Calculated properties

At the r²SCAN level, the (111) surface of IrTiBa2O6 (Fm-3m) (top layer half a layer of Ir, then BaO3) shows an E_vac − EF of 3.78 eV.
At the r²SCAN level, the (110) surface of Ca2RhPtZn (Imm2) (ending in half a plane of Zn over Ca) shows an E_vac − EF of 3.01 eV.